Calculated properties

formula  symmetry  case  method  remark  result
gas-phase dissociative electron attachment e⁻ + LaCl2(NHMe) → LaCl(NHMe) + Cl⁻  -  -  PBE0-D3(BJ)//ωB97X-D3(BJ)  not checked against measurements  thermochemical threshold energy at 0 K 1.82 eV
GaN (gallium mononitride)  -  point defect Ga(N), charge +2, spin 1, about C3v symmetry, nucleus: N with 4 Ga at 1.89 to 2.00 Å, 3.15 Å from the atom with the most spin, mean of 3 alike  HSE06  -  net p spin on the atom (in its PAW sphere) 0.004 electrons
tetragonal Mg4BaGe3  P4/mmm  after r2SCAN structural relaxation  PBEsol + Boltzmann transport with a constant mean free path  the same calculation in r2SCAN missed its lab check; the mean Hall coefficient's sign depends on the scattering that is assumed  ordinary weak-field Hall coefficient at 295 K (negative if electron-like) (field along a) 36.3 ×10⁻¹⁰ m³/C; ordinary weak-field Hall coefficient at 295 K (negative if electron-like) (field along c) 2.56 ×10⁻¹⁰ m³/C; ordinary weak-field Hall coefficient at 295 K (negative if electron-like) (averaged over directions) 25.1 ×10⁻¹⁰ m³/C
one adsorbed Ir atom at an A-type step (square, {100}-like step face) on Ir(111)  -  -  transition-state theory on r²SCAN+rVV10  this method missed its lab check on barriers  rate per path of hopping on the terrace (25 °C) 1.8e+06 s⁻¹; rate per path of hopping on the terrace (100 °C) 3.2e+07 s⁻¹; rate per path of hopping on the terrace (250 °C) 8.1e+08 s⁻¹; rate per path of hopping on the terrace (400 °C) 4.9e+09 s⁻¹
the reactant complex of the gas-phase reaction Al(CH3)3 + SiH(NH2)3 → AlH(CH3)2 + Si(CH3)(NH2)3  -  singlet; second reactant: a molecular model of a hydride on nitride; surface modeled: silicon nitride  PW6B95-D3(BJ)//ωB97X-D3(BJ)  not checked against measurements  enthalpy at 298 K relative to the separated reactants -95.2 kJ/mol
amorphous In-Ga-Zn oxide (In:Ga:Zn = 1:3:2)  -  Zn atom (bonded to 4 O at 1.92 to 2.16 Å), defect-free, quenched sample 5  LAK on r²SCAN geometries  such values missed their lab check; a learned potential made the glass  quadrupole coupling C_Q of ⁶⁷Zn 24.6 MHz
amorphous InGaZnO_x (In/Ga/Zn molar ratio 5/1/3)  -  O atom (bonded to 3 In and 1 Zn at 1.98 to 2.26 Å), defect-free, melt-quenched sample 4  HSE06 on r²SCAN geometries  such values missed their lab check; a learned potential made the glass  quadrupole coupling C_Q of ¹⁷O 2.40 MHz
α-cristobalite SiO2(101) with 4.9 single silanols per nm²  -  O atom (in C3H9O3Si; bonded to H and O; accepting an H bond from O, donating an H bond to O) of the adsorbed product of the step O-SiMe3* + O3 → O-SiMe2(CH2-OOOH)* (earlier: SiMe3(NMe2) binds at O-H and loses NMe2 as HNMe2), coverage 0.61 per nm²  r²SCAN on r²SCAN+rVV10 geometries  the product may have lower forms; less sure, as electrons probably drifted into a level that the hole pulls down  Bader charge of O (with the core hole, counting its charge) -0.41 e; adsorbate's gain of Bader electrons with the core hole (which overstates the charge transfer) 0.09